Calculated properties

| compound | functional | remark | log10 of the forward rate constant in s⁻¹ at 200 °C | log10 of the forward rate constant in s⁻¹ at 300 °C | log10 of the forward rate constant in s⁻¹ at 400 °C | log10(k_rev/s⁻¹) at 300 °C, per site at unit coverages |
|---|---|---|---|---|---|---|
| the reaction SiH2OC(CH3)(CHC(CH3)(O))* → SiHOC(CH3)(CHC(CH3)(O))* + H* on Co(0001) | harmonic transition-state theory on RPBE//rev-vdW-DF2 | the barrier may be far too high, as the path may not begin at the reactant's lowest pose | 11.3 | 11.7 | 12.0 | 10.4 |